PtVS2 in P6_3/mmc was studied in DFT (r2SCAN), where its ε″ (interband, 3 eV) equals 11 and its ε″ (interband, 5 eV) equals 13.

Within DFT (r2SCAN), Zr6Ir5Cu in Immm is found to have an ε″ (interband, 0.5 eV) of 58, an ε″ (interband, 0.75 eV) of 39, an ε″ (interband, 1 eV) of 36, an ε″ (interband, 1.25 eV) of 36, an ε″ (interband, 1.5 eV) of 23 and an ε″ (interband, 2 eV) of 14.

Sc4TiPt5 in P4/mmm was studied in DFT (r2SCAN), where its ε″ (interband, 0.5 eV) equals 103, its ε″ (interband, 0.75 eV) equals 34, its ε″ (interband, 1 eV) equals 21, its ε″ (interband, 1.25 eV) equals 14, its ε″ (interband, 1.5 eV) equals 9.9 and its ε″ (interband, 2 eV) equals 6.8.

eta-carbide W3Ni3C was studied in DFT (r2SCAN), where its ε″ (interband, 0.5 eV) equals 129, its ε″ (interband, 0.75 eV) equals 57, its ε″ (interband, 1 eV) equals 52, its ε″ (interband, 1.25 eV) equals 43, its ε″ (interband, 1.5 eV) equals 46 and its ε″ (interband, 2 eV) equals 29.

Within DFT (r2SCAN), BaY2Zn3 in P4/mmm is found to have an ε″ (interband, 3 eV) of 9.6 and an ε″ (interband, 5 eV) of 5.0.

Within r2SCAN+rVV10, BaZr4Se8 in R-3m is found to have an ε″ (interband, 3 eV) of 3.4 and an ε″ (interband, 5 eV) of 8.7.

Ca4AsP2 in I-42d was studied in DFT (r2SCAN), where its ε″ (interband, 0.5 eV) equals 43, its ε″ (interband, 0.75 eV) equals 9.3, its ε″ (interband, 1 eV) equals 5.8, its ε″ (interband, 1.25 eV) equals 4.5, its ε″ (interband, 1.5 eV) equals 1.4 and its ε″ (interband, 2 eV) equals 0.26.

Within DFT (r2SCAN), VW2Mo5 in I4/mmm is found to have an ε″ (interband, 0.5 eV) of 21, an ε″ (interband, 0.75 eV) of 21, an ε″ (interband, 1 eV) of 28, an ε″ (interband, 1.25 eV) of 31, an ε″ (interband, 1.5 eV) of 31 and an ε″ (interband, 2 eV) of 26.

Within DFT (r2SCAN), ZrNb4S8 in P6_3/mmc is found to have an ε″ (interband, 3 eV) of 10 and an ε″ (interband, 5 eV) of 9.9.

Within DFT (r2SCAN), LuPdGa in Pnma is found to have an ε″ (interband, 3 eV) of 9.2 and an ε″ (interband, 5 eV) of 7.6.

NbNiAs in Pnma was studied in DFT (r2SCAN), where its ε″ (interband, 0.5 eV) equals 77, its ε″ (interband, 0.75 eV) equals 52, its ε″ (interband, 1 eV) equals 38, its ε″ (interband, 1.25 eV) equals 28, its ε″ (interband, 1.5 eV) equals 23 and its ε″ (interband, 2 eV) equals 21.

Within DFT (r2SCAN), EuRuOsP2 in I-4m2 is found to have an ε″ (interband, 0.5 eV) of 30, an ε″ (interband, 0.75 eV) of 29, an ε″ (interband, 1 eV) of 19, an ε″ (interband, 1.25 eV) of 14, an ε″ (interband, 1.5 eV) of 16 and an ε″ (interband, 2 eV) of 13.

V2Rh5Pt5 in C2/m was studied in DFT (r2SCAN), where its ε″ (interband, 3 eV) equals 18 and its ε″ (interband, 5 eV) equals 5.0.

Within DFT (r2SCAN), Sr5In9 in R-3m is found to have an ε″ (interband, 3 eV) of 11 and an ε″ (interband, 5 eV) of 4.0.

CaLa6Mg5 in Cmmm was studied in DFT (r2SCAN), where its ε″ (interband, 0.5 eV) equals 57, its ε″ (interband, 0.75 eV) equals 38, its ε″ (interband, 1 eV) equals 37, its ε″ (interband, 1.25 eV) equals 35, its ε″ (interband, 1.5 eV) equals 30 and its ε″ (interband, 2 eV) equals 16.

Within r2SCAN+rVV10, Ba2In2SnBi4 in C2/m is found to have an ε″ (interband, 3 eV) of 16 and an ε″ (interband, 5 eV) of 5.2.

Ba2PtZn3Ge4 in P-4m2 was studied in DFT (r2SCAN), where its ε″ (interband, 0.5 eV) equals 74, its ε″ (interband, 0.75 eV) equals 54, its ε″ (interband, 1 eV) equals 41, its ε″ (interband, 1.25 eV) equals 16, its ε″ (interband, 1.5 eV) equals 11 and its ε″ (interband, 2 eV) equals 13.

AgZn4Ga5 in C2/m was studied in DFT (r2SCAN), where its ε″ (interband, 0.5 eV) equals 186, its ε″ (interband, 0.75 eV) equals 102, its ε″ (interband, 1 eV) equals 67, its ε″ (interband, 1.25 eV) equals 47, its ε″ (interband, 1.5 eV) equals 37 and its ε″ (interband, 2 eV) equals 29.

Within DFT (r2SCAN), Ta4CoAl in P4/mcc is found to have an ε″ (interband, 0.5 eV) of 57, an ε″ (interband, 0.75 eV) of 42, an ε″ (interband, 1 eV) of 39, an ε″ (interband, 1.25 eV) of 36, an ε″ (interband, 1.5 eV) of 29 and an ε″ (interband, 2 eV) of 26.

BiU3O4 in P4/mmm was studied in r2SCAN+U, where its ε″ (interband, 3 eV) equals 5.0 and its ε″ (interband, 5 eV) equals 6.1.

Within DFT (r2SCAN), YPt2In2 in P-3m1 is found to have an ε″ (interband, 0.5 eV) of 17, an ε″ (interband, 0.75 eV) of 13, an ε″ (interband, 1 eV) of 12, an ε″ (interband, 1.25 eV) of 16, an ε″ (interband, 1.5 eV) of 20 and an ε″ (interband, 2 eV) of 23.

Within r2SCAN+rVV10, Ag3Te2S in Cmcm is found to have an ε″ (interband, 3 eV) of 4.5 and an ε″ (interband, 5 eV) of 8.8.

Sr2Ir2Ga2B in C2/m was studied in DFT (r2SCAN), where its ε″ (interband, 3 eV) equals 9.8 and its ε″ (interband, 5 eV) equals 5.9.

Within DFT (r2SCAN), BaAlSi in Pnma is found to have an ε″ (interband, 0.5 eV) of 34, an ε″ (interband, 0.75 eV) of 20, an ε″ (interband, 1 eV) of 19, an ε″ (interband, 1.25 eV) of 18, an ε″ (interband, 1.5 eV) of 13 and an ε″ (interband, 2 eV) of 9.9.